Simulation summary

[GGA-PBE] CuOsCa2O6 (space group Fm-3m), lattice parameters set to LiOsCa2O6 values: average nearest-neighbor distance = 2.076 Å, ⟨d_NN⟩ (Cu site, 6-fold coordination) = 1.961 Å